Calculated properties

- Ge6Se5Te in C2/m, No. 12, uniaxial [100] strain of +1.5%: DFT-PBEsol calculated energy band gap 0.0 eV
- FeO4 in I-42m, No. 121: sX-LDA calculated energy band gap 1.2 eV
- GaAgOS in P2_1/c, No. 14: WC calculated energy band gap 0.7 eV
- Sn2Ir in I4/mcm, No. 140: DFT (r2SCAN) calculated energy band gap 0.0 eV; vs lab value: Sn2Ir (Fm-3m): band gap = 0 eV (a metal, no gap)
- Al3InN2Sb2 in Cmm2, No. 35: BEEF-vdW calculated energy band gap 0.0 eV
- Cu3AuPd in C2/c, No. 15, [010], [100] shear strain component = +1.5%: hybrid DFT (HSE06) calculated energy band gap 0.0 eV
- Al13P2 in R-3m: hybrid DFT (HSE06) calculated energy band gap 0.0 eV
- MnBSbO in Pmc21: PBEsol+DMFT calculated energy band gap 0.0 eV
- CdZnHfMg in Pmmm, No. 47: vdW-DF-cx calculated energy band gap 0.0 eV
- Bi4Pb4Se5Te5 in Pm, No. 6, biaxial ε∥ = +2.4%, (001) plane: HSE06@PBE calculated energy band gap 0.9 eV
- BeCdZnSe3 in Imm2: hybrid DFT (HSE06) calculated energy band gap 2.5 eV
- NbTaLa2O8 in P2, No. 3, [100], [010] shear strain component = +0.75%: evGW0@PBEsol calculated energy band gap 5.8 eV
- CoFeReGe in F-43m, No. 216: hybrid DFT (HSE06) calculated energy band gap 0.0 eV
- Hf4Ba5S13 in I4/mmm, No. 139: DFT (r2SCAN) calculated energy band gap 1.0 eV
- Pt3Pu in P4/mmm, No. 123: DFT (r2SCAN) (remark: not the ground state) calculated energy band gap 0.0 eV; vs lab value: Pt3Pu (AuCu3 type, Pm-3m): band gap = 0 eV (metallic, no gap)
- Ta5Fe in Cmmm, spins alternating (001) planes: DFT-PBEsol calculated energy band gap 0.0 eV
- Pb4Mn in Fmmm, No. 69: SOGGA (remark: not the ground state) calculated energy band gap 0.0 eV
- Sn3Cl8 in P2_1/c, No. 14: CAM-B3LYP calculated energy band gap 5.5 eV
- RuAsS in P2_1, No. 4: hybrid DFT (HSE06) calculated energy band gap 1.8 eV; vs lab value: RuAsS (arsenopyrite type, P21/c): optical gap = 1.2 eV (298 K, approximate, diffuse reflectance)
- C10H8BrAs3O2 in P21/m: HSE06+D3(BJ) calculated energy band gap 2.2 eV
- Ga2MgSe3Te in P1, No. 1, P1 configuration, 42% heteroatomic pairs: SCAN0 calculated energy band gap 3.1 eV
- ZnSe in P6_3mc, No. 186: r²SCAN+D3(BJ)-ATM calculated energy band gap 1.8 eV; vs lab value: ZnSe (zincblende, F-43m): band gap = 2.7 eV (298 K)
- HgPbSe2 in P3m1, No. 156: DFT (LDA) calculated energy band gap 0.3 eV
- HfCaN2O8 in P-3, No. 147, at the lattice parameters of SrHfN2O8: DD-r²SCANH calculated energy band gap 7.1 eV